Calculated properties

Calculations on CF4 on clean α-Al2O3(0001) (0.73 intact molecules per nm²) with r2SCAN+rVV10 (remark: not checked against measurements) yield an adsorption energy (negative if bound) of -0.45 eV. Calculations on trifluoroacetylacetone (enol) adsorbed on Si(100)-(2×1), with one OH and one H on each dimer, and every OH on the same side of the row (0.85 intact molecules per nm²) with ωB97M-V//r2SCAN+rVV10 (remark: not checked against measurements; at best metastable, as a reacted form is lower in r2SCAN+rVV10) yield an adsorption energy (negative if bound) of -0.72 eV. With r2SCAN+rVV10, we obtain for 1,2,4-triazole adsorbed on amorphous SiO2 with 4.1 OH per nm² (0.69 intact molecules per nm²) (remark: this method missed its lab check; distant slab atoms move, so it may depend on the cell's size; one small patch, and a learned potential made the glass; the surface is metastable, as it has a lower form) an adsorption energy (negative if bound) of -1.26 eV. Calculations on the SiF(CH3)3/Ru(0001) adsorption system with RPBE//rev-vdW-DF2 (remark: the same calculation in rev-vdW-DF2 missed its lab check) yield an adsorption energy E_ads (negative = bound) of 0.29 eV and a formation energy relative to CH4(g), SiH4(g), HF(g) and H2(g) of 0.03 eV. With HSE06-D3//r2SCAN+rVV10, we obtain for atomic O adsorbate on non-crystalline HfO2 with 6.7 OH per nm² (0.84/nm² coverage) (remark: not checked against measurements; one small patch, and a learned potential made the glass; a bond of the surface opens) an adsorption energy (negative if bound) of -2.41 eV and an adsorption energy referenced to half a gas-phase O2 molecule of 0.30 eV. Calculations on GaCl3 adsorbed on the bare (110) facet of W (0.88 intact molecules per nm²) with r2SCAN+rVV10 (remark: this method missed its lab check; counts from the monomer, though the vapour can be largely dimers; at best metastable, as a reacted form is lower in r2SCAN+rVV10) yield an adsorption energy (negative if bound) of -2.99 eV.